Simulation summary

derived from the RPA on the spins' coupling (on r2SCAN+U's orbitals) gives Mn4SiTe2 (I4/mmm) an EFM − E_AFM for the lowest antiparallel configuration (RPA) of 455 meV per magnetic atom.

derived from the RPA on the spins' coupling (on r2SCAN+U's orbitals) gives V2SiO4 (Imma) an EFM − E_AFM for the lowest antiparallel configuration (RPA) of 244 meV per magnetic atom.